Crystal; Symmetry; Case; Functional; Result
rhombohedral NaYF₄; R-3m; (11-20) face, 3.8 Å thin film; vdW-DF; calculated band-gap energy 6.66 eV
monoclinic HfSnTe₂S₂; P2/m; -; r2SCAN+D3(BJ); atomic volume 27.9 Å^3/atom